Na<sub>4</sub>CdTeO<sub>6</sub> (space group C2)
functional: r2SCAN shifted to the HSE06 gap
optical absorption edge at 1 μm⁻¹ (direct transitions only): 4.45 eV
calculated excess of the optical onset over the energy gap: 0.82 eV
optical absorption edge at 10 μm⁻¹ (direct transitions only): 4.92 eV
direct optical absorption coefficient α at λ = 589 nm: 0.00 per μm
photovoltaic efficiency limit of a 0.5 μm film from direct optical transitions: 0.1 %

C6H6ClN3O2 (space group Pc)
functional: r2SCAN+rVV10
distance to the convex hull: 247 meV atom⁻¹
cohesive energy per atom: 4.84 eV/atom
theoretical density: 1.75 g/cm^3